Computed values

B3LYP-D4/C-PCM gives the second transition state in the aqueous cleavage of the Si-Si bond of Si(OH)3-SiH3 (a cluster model of silicon) by F⁻ (2 further explicit waters, etchant at 1 mol/L, associative path; at this point: Si-Si breaks) a Si-Si distance (bond to the leaving group) of 3.020 Å and a magnitude of the imaginary frequency of 138 cm-1. B3LYP-D4/C-PCM predicts that the third transition state in the aqueous cleavage of the Si-Si bond of SiH2F-SiH3 (a cluster model of silicon) by water (3 further explicit waters, in pure water, associative path; at this point: 3 H transfers) has a Si-Si distance (bond to the leaving group) of 4.110 Å and a magnitude of the imaginary frequency of 479 cm-1. B3LYP-D4/C-PCM predicts that the second transition state in the aqueous oxidation of the Si-Si bond of Si(SiH3)2(OH)-SiH3 (a cluster model of silicon) by H2O2 (2 further explicit waters, etchant at 1 mol/L, multistep oxidation; at this point: Si-O forms, Si-Si breaks, O-O breaks and H transfer) has a Si-Si distance (bond to the leaving group) of 2.423 Å and a magnitude of the imaginary frequency of 350 cm-1. B3LYP-D4/C-PCM gives the first transition state in the aqueous cleavage of the Si-Si bond of SiHF-Si on an edge of a ten-atom cage cut from silicon and capped with H, as on a (100) face (a cluster model of silicon) by water (3 further explicit waters, in pure water, associative path; at this point: Si-O forms and 2 H transfers) a Si-Si distance (bond to the leaving group) of 2.356 Å, a magnitude of the imaginary frequency of 508 cm-1, a Si-O distance (forming bond) of 1.826 Å and an angle between the forming bond and the bond to the leaving group of 99 degrees. ωB97X-D3(BJ) gives the bimolecular oxidative-addition reaction between Pt(PF$_3$)$_3$(g) and Si$_2$H$_6$(g) producing Pt(SiH$_3$)$_2$(PF$_3$)$_3$(g) (remark: the path may end in a higher isomer of the product) a Si-Si distance (broken bond, in the product) of 4.87 Å, a Si-Si Mayer bond order (broken bond, in the product) of 0.14, a Pt-Si distance (shorter new bond in the product) of 2.43 Å, a Pt-Si Mayer bond order (shorter new bond in the product) of 0.79, a Pt-Si distance (longer new bond in the product) of 2.44 Å and a Pt-Si Mayer bond order (longer new bond in the product) of 0.68. B3LYP-D4/C-PCM gives the second transition state in the aqueous oxidation of the Si-Si bond of SiH(SiH3)F-SiH3 (a cluster model of silicon) by HO2⁻ (3 further explicit waters, etchant at 1 mol/L, multistep oxidation; at this point: Si-O forms and Si-O breaks) a Si-Si distance (bond to the leaving group) of 2.355 Å and a magnitude of the imaginary frequency of 62 cm-1. ωB97X-D3(BJ) gives the gas-phase oxidative addition Rh(C2H4)(acac) + Si2H6 → Rh(C2H4)(SiH3)2(acac) (acac: acetylacetonate) (remark: the bond is only partly broken in the product) a Si-Si distance (broken bond, in the product) of 2.73 Å, a Si-Si Mayer bond order (broken bond, in the product) of 0.29, a Rh-Si distance (shorter new bond in the product) of 2.29 Å, a Rh-Si Mayer bond order (shorter new bond in the product) of 0.88, a Rh-Si distance (longer new bond in the product) of 2.30 Å and a Rh-Si Mayer bond order (longer new bond in the product) of 0.87. ωB97X-D3(BJ) gives the gas-phase oxidative addition Pt(acac)2 + Si2H6 → Pt(SiH3)2(acac)2 (acac: acetylacetonate) a Si-Si distance (broken bond, in the product) of 3.08 Å, a Si-Si Mayer bond order (broken bond, in the product) of 0.15, a Pt-Si distance (new bond in the product) of 2.30 Å, a Pt-Si Mayer bond order (new bond in the product) of 0.95 and a Hirshfeld charge on the Pt in the product of 0.43 e.